DFT results

Within r²SCAN, a Zn atom (bonded to 4 O; 3.59 Å from the defect) at an O vacancy holding one H (charge +1; as H on metal; the missing O was bonded to 1 In, 1 Ga and 1 Zn; nearest metals Zn at 1.8 Å, In at 2.0 Å, Ga at 2.5 Å, Ga at 3.3 Å and In at 3.7 Å) in amorphous phase of InGaZnO₄ (3 K/ps quench) (remark: such values missed their lab check; a learned potential made the glass) is found to have a ⁶⁷Zn quadrupolar coupling constant C_Q of 22.4 MHz and an asymmetry parameter η of the electric field gradient tensor of 0.52.

A Zn atom (bonded to 4 O; to 5 O without the defect; 2.20 Å from the defect) at an O vacancy with one H 2.9 Å away (charge -1; as H on metal; the missing O was bonded to 2 Ga and 1 Zn; the metals nearest to the vacant site are In at 2.1 Å, In at 2.1 Å, Zn at 2.2 Å, Zn at 3.3 Å and Ga at 3.4 Å) in amorphous oxide with a metal composition of In:Ga:Zn = 2:1:2 was studied in LAK on r2SCAN geometries (remark: such values missed their lab check; a learned potential made the glass; it may ionize in a larger cell; metals trap two of the electrons, and in HSE06 such forms are almost never as stable as charge +1; includes a lasting rearrangement of the glass), where its ⁶⁷Zn quadrupolar coupling constant C_Q equals -28.6 MHz.

Within r²SCAN, a Zn atom (bonded to 4 O; 2.78 Å from the defect) at interstitial H (charge -1; as H on metal; nearest metals Zn at 1.8 Å, Zn at 1.8 Å, Zn at 2.6 Å, Zn at 2.8 Å and Zn at 2.8 Å) in amorphous Ga-Zn oxide (Ga:Zn = 1:5) (remark: such values missed their lab check; a learned potential made the glass; usually not the lowest form at this charge) is found to have a ⁶⁷Zn quadrupolar coupling constant C_Q of -15.0 MHz and an asymmetry parameter η of the electric field gradient tensor of 0.69.

A Zn atom (bonded to 4 O; 3.83 Å from the defect) at interstitial H (charge -1; as H on metal; nearest metals In at 2.0 Å, In at 2.1 Å, In at 2.8 Å, In at 3.0 Å and Zn at 3.0 Å) in amorphous InZnO_x (In/Zn = 2/1) was studied in HSE06 on r2SCAN geometries (remark: such values missed their lab check; a learned potential made the glass; usually not the lowest form at this charge; includes a lasting rearrangement of the glass), where its ⁶⁷Zn quadrupolar coupling constant C_Q equals 23.7 MHz.

A Zn atom (bonded to 4 O at 1.92 to 2.09 Å) in amorphous Ga-Zn oxide (Ga:Zn = 2:1) (defect-free, quenched sample 8) was studied in HSE06 on r2SCAN geometries (remark: such values missed their lab check; a learned potential made the glass), where its ⁶⁷Zn quadrupolar coupling constant C_Q equals 22.8 MHz.

Within r²SCAN, a Zn atom (bonded to 4 O at 1.96 to 2.04 Å) in amorphous oxide with a metal composition of In:Ga:Zn = 2:1:3 (defect-free, quenched sample 4) (remark: such values missed their lab check; a learned potential made the glass) is found to have a ⁶⁷Zn quadrupolar coupling constant C_Q of 16.5 MHz and an asymmetry parameter η of the electric field gradient tensor of 0.23.

Within LAK on r2SCAN geometries, a Zn atom (bonded to 3 O; to 4 O without the defect; 2.18 Å from the defect) at an O vacancy (charge 0; the missing O was bonded to 1 Ga and 3 Zn; nearest metals Zn at 1.5 Å, Ga at 1.7 Å, Zn at 2.2 Å, Zn at 2.2 Å and Zn at 3.3 Å) in amorphous GaZnO_x (Ga/Zn = 1/2) (remark: such values missed their lab check; a learned potential made the glass) is found to have a ⁶⁷Zn quadrupolar coupling constant C_Q of 29.1 MHz.

Within HSE06 on r2SCAN geometries, a Zn atom (bonded to 4 O at 1.93 to 2.04 Å) (the lower in coupling of 2 such) in amorphous InZnO_x (In/Zn = 1/5) (defect-free, quenched sample 6) (remark: such values missed their lab check; a learned potential made the glass) is found to have a ⁶⁷Zn quadrupolar coupling constant C_Q of -21.3 MHz.

A Zn atom (bonded to 5 O; to 4 O without the defect; 2.53 Å from the defect) at interstitial H (charge +1; as a hydroxyl; nearest metals Zn at 2.4 Å, Zn at 2.4 Å, Zn at 2.5 Å, Zn at 2.7 Å and In at 2.7 Å) in amorphous oxide with a metal composition of In:Ga:Zn = 1:1:4 was studied in LAK on r2SCAN geometries (remark: such values missed their lab check; a learned potential made the glass), where its ⁶⁷Zn quadrupolar coupling constant C_Q equals 19.0 MHz.

A Zn atom (bonded to 4 O at 1.95 to 2.02 Å) in amorphous Ga-Zn oxide (Ga:Zn = 5:1) (defect-free, quenched sample 8) was studied in HSE06 on r2SCAN geometries (remark: such values missed their lab check; a learned potential made the glass), where its ⁶⁷Zn quadrupolar coupling constant C_Q equals -9.4 MHz.

Within r²SCAN, a Zn atom (bonded to 4 O at 1.94 to 2.10 Å) in amorphous oxide with a metal composition of In:Ga:Zn = 1:4:1 (defect-free, quenched sample 8) (remark: such values missed their lab check; a learned potential made the glass) is found to have a ⁶⁷Zn quadrupolar coupling constant C_Q of 21.8 MHz and an asymmetry parameter η of the electric field gradient tensor of 0.65.

Within HSE06 on r2SCAN geometries, a Zn atom (bonded to 4 O; 3.10 Å from the defect) at interstitial H (charge -1; as H on metal; nearest metals In at 1.8 Å, Zn at 2.6 Å, In at 3.1 Å, Zn at 3.1 Å and Zn at 3.1 Å) in amorphous InZnO_x (In/Zn = 1/1) (remark: such values missed their lab check; a learned potential made the glass; usually not the lowest form at this charge) is found to have a ⁶⁷Zn quadrupolar coupling constant C_Q of -30.8 MHz.

Within HSE06 on r2SCAN geometries, a Zn atom (bonded to 4 O; 2.33 Å from the defect) at interstitial H (charge -1; as a hydroxyl; nearest metals Zn at 2.3 Å, Ga at 2.5 Å, In at 2.7 Å, In at 3.0 Å and Ga at 3.1 Å) in amorphous oxide with a metal composition of In:Ga:Zn = 2:3:1 (remark: such values missed their lab check; a learned potential made the glass; it may ionize in a larger cell; metals trap two of the electrons, and in HSE06 such forms are almost never as stable as charge +1; includes a lasting rearrangement of the glass) is found to have a ⁶⁷Zn quadrupolar coupling constant C_Q of 41.6 MHz.

Within HSE06 on r2SCAN geometries, a Zn atom (bonded to 4 O; 2.53 Å from the defect) at an O vacancy with one H 3.2 Å away (charge -1; as H on metal; the missing O was bonded to 4 Zn; the metals nearest to the vacant site are Zn at 1.5 Å, Zn at 1.6 Å, Zn at 2.0 Å, Zn at 2.7 Å and Zn at 3.2 Å) in amorphous InZnO_x (In/Zn = 1/3) (remark: such values missed their lab check; a learned potential made the glass; it may ionize in a larger cell; metals trap two of the electrons, and in HSE06 such forms are almost never as stable as charge +1) is found to have a ⁶⁷Zn quadrupolar coupling constant C_Q of 20.2 MHz.

A Zn atom (bonded to 4 O; 3.58 Å from the defect) at an O vacancy holding one H (charge -1; as H on metal; the missing O was bonded to 2 Ga and 1 Zn; nearest metals Ga at 1.4 Å, Ga at 2.0 Å, Zn at 2.0 Å, Ga at 3.3 Å and Ga at 3.5 Å) in amorphous GaZnO_x (Ga/Zn = 1/1) was studied in HSE06 on r2SCAN geometries (remark: such values missed their lab check; a learned potential made the glass; metals trap two of the electrons; includes a lasting rearrangement of the glass), where its ⁶⁷Zn quadrupolar coupling constant C_Q equals 27.2 MHz.

Within HSE06 on r2SCAN geometries, a Zn atom (bonded to 4 O at 1.94 to 2.08 Å) in amorphous oxide with a metal composition of In:Ga:Zn = 1:1:2 (defect-free, quenched sample 7) (remark: such values missed their lab check; a learned potential made the glass) is found to have a ⁶⁷Zn quadrupolar coupling constant C_Q of 34.4 MHz.

A Zn atom (with a share of the trapped electrons; neighbours O at 1.94 and 1.98 Å; nearest metal Zn at 2.43 Å; 3.74 Å from the defect) at an O vacancy holding one H (charge -1; as H on metal; the missing O was bonded to 2 Ga and 2 Zn; nearest metals Ga at 1.8 Å, Zn at 2.2 Å, Ga at 2.4 Å, Zn at 3.3 Å and Ga at 3.6 Å) in amorphous oxide with a metal composition of In:Ga:Zn = 1:3:2 was studied in r²SCAN (remark: such values missed their lab check; a learned potential made the glass; metals trap two of the electrons, and in HSE06 such forms are almost never as stable as charge +1), where its ⁶⁷Zn quadrupolar coupling constant C_Q equals 43.8 MHz and its asymmetry parameter η of the electric field gradient tensor equals 0.27.

A Zn atom (bonded to 4 O; to 5 O without the defect; 3.43 Å from the defect) at an O vacancy (charge +2; the missing O was bonded to 1 Ga and 3 Zn; nearest metals Zn at 2.2 Å, Ga at 2.3 Å, Zn at 2.5 Å, Zn at 2.6 Å and Ga at 3.1 Å) in amorphous oxide with a metal composition of In:Ga:Zn = 1:3:6 was studied in HSE06 on r2SCAN geometries (remark: such values missed their lab check; a learned potential made the glass; includes a lasting rearrangement of the glass), where its ⁶⁷Zn quadrupolar coupling constant C_Q equals 21.3 MHz.

A Zn atom (bonded to 5 O at 1.95 to 2.20 Å) in amorphous oxide with a metal composition of In:Ga:Zn = 3:2:1 (defect-free, quenched sample 3) was studied in r²SCAN (remark: such values missed their lab check; a learned potential made the glass), where its ⁶⁷Zn quadrupolar coupling constant C_Q equals -14.3 MHz and its asymmetry parameter η of the electric field gradient tensor equals 0.75.

Within HSE06 on r2SCAN geometries, a Zn atom (bonded to 4 O; 3.72 Å from the defect) at interstitial H (charge -1; as H on metal; nearest metals In at 1.9 Å, In at 1.9 Å, In at 3.2 Å, In at 3.2 Å and In at 3.5 Å) in amorphous In-Zn oxide (In:Zn = 5:1) (remark: such values missed their lab check; a learned potential made the glass; usually not the lowest form at this charge; includes a lasting rearrangement of the glass; the sign means little, as η is near 1) is found to have a ⁶⁷Zn quadrupolar coupling constant C_Q of -22.4 MHz.

A Zn atom (bonded to 4 O; 3.28 Å from the defect) at an O vacancy with one H 2.4 Å away (charge -1; as H on metal; the missing O was bonded to 2 In, 1 Ga and 1 Zn; the metals nearest to the vacant site are In at 1.5 Å, In at 1.8 Å, Zn at 2.6 Å, Ga at 2.9 Å and Zn at 3.7 Å) in amorphous oxide with a metal composition of In:Ga:Zn = 5:1:3 was studied in LAK on r2SCAN geometries (remark: such values missed their lab check; a learned potential made the glass; it may ionize in a larger cell; metals trap two of the electrons, and in HSE06 such forms are almost never as stable as charge +1; the sign means little, as η is near 1), where its ⁶⁷Zn quadrupolar coupling constant C_Q equals 10.8 MHz.

A Zn atom (bonded to 3 O and 1 H; to 4 O without the defect; 1.72 Å from the defect) at an O vacancy holding one H (charge +1; as H on metal; the missing O was bonded to 1 In and 3 Zn; nearest metals Zn at 1.9 Å, Zn at 1.9 Å, In at 2.4 Å, Zn at 2.8 Å and In at 3.0 Å) in amorphous In-Zn oxide (In:Zn = 1:2) was studied in HSE06 on r2SCAN geometries (remark: such values missed their lab check; a learned potential made the glass; includes a lasting rearrangement of the glass), where its ⁶⁷Zn quadrupolar coupling constant C_Q equals 17.5 MHz.

Within r²SCAN, a Zn atom (bonded to 4 O at 1.94 to 2.07 Å) in amorphous oxide with a metal composition of In:Ga:Zn = 5:1:6 (defect-free, quenched sample 7) (remark: such values missed their lab check; a learned potential made the glass) is found to have a ⁶⁷Zn quadrupolar coupling constant C_Q of 27.1 MHz and an asymmetry parameter η of the electric field gradient tensor of 0.27.